Calculated properties

[HSE06-D3(BJ) on r2SCAN+rVV10 geometries] bilayer of HfSSe (S-Hf-Se from the bottom) on HfSSe (Se-Hf-S from the bottom) in AcB AcB stacking, sites lettered from the bottom, anions in capitals (remark: not checked against measurements; sensitive to the layer spacing, which this method didn't relax): total energy minus that of the AcB CbA stacking = -30.08 meV per unit cell
[r2SCAN+rVV10] a bilayer of SnSSe (S-Sn-Se from the bottom) on SnSSe (Se-Sn-S from the bottom) in AcB BaC stacking, sites lettered from the bottom, anions in capitals (remark: not checked against measurements): total energy minus that of the AcB CbA stacking = 70.67 meV per unit cell, interlayer spacing d (between the facing atomic planes) = 3.781 Å
[r2SCAN+rVV10] a bilayer of BiTeBr (Te-Bi-Br from the bottom) on BiTeBr (Br-Bi-Te from the bottom) midway between AcB CbA and AcB AcB stacking, sites lettered from the bottom, anions in capitals (remark: not checked against measurements): total energy minus that of the AcB CbA stacking = 15.03 meV per unit cell, interlayer spacing d (between the facing atomic planes) = 3.452 Å